{"compound": "RuCl4 on CsCl-type RuSi(110) terminated by both Ru and Si", "method": "rev-vdW-DF2", "minimum bond length from adsorbed-species ruthenium to surface silicon [Å]": 2.29, "shortest Ru_ads–Ru_surf distance [Å]": 2.99, "minimum bond length from adsorbed-species chlorine to surface ruthenium [Å]": 2.44, "largest Ru-Cl bond length inside the adsorbate [Å]": 2.39}